Simulation summary

| Crystal | Case | Theory | Remark | Zero-point correction to the energy of the molecule beside the bond before it reacts (relative to the free gas and the empty glass) [eV] |
|---|---|---|---|---|
| MgSiO3 (amorphous) | reaction Mg-O + NH3 → Mg-NH2 + H-O of one molecule with one Mg-O bond, one Mg–O bond (1.91 Å, chosen for a low saddle-point energy), Mg under attack 5-fold coordinated by O, leaving O shared by 1 Si and 2 Mg at 88° and 170° to the bond | r²SCAN+rVV10 | a learned potential made the glass; other bonds change too | 0.14 |
| Zn2SiO4 (amorphous) | reaction Zn-O + H2 → Zn-H + H-O of one molecule with one Zn-O bond, at one representative 1.94 Å Zn–O bond, attacked Zn coordinated by 4 O, leaving O by 1 Si and 2 Zn at 101° and 134° to that bond | r²SCAN+rVV10 | a learned potential made the glass | 0.15 |